Simulation summary

Calculations on MgCdAgInS4 (space group Cm) with MS2 (remark: doubtful: it includes the strain energy of another functional's geometry) yield an enthalpy of mixing ΔH_mix from the Cm end members Mg₂AgInS₄ and Cd₂AgInS₄ of -0.839 meV/atom.